compound & symmetry & case & method & surface formation energy [J m-2] \\
\hline
monoclinic Cr3Se4 & - & (110) facet, 7.0 Å film & DFT (PBE) & 0.55 \\
trigonal AuCuSb2 & P-3m1 & (10-10) facet, 3.7 Å film & DFT (PBEsol) & 0.42 \\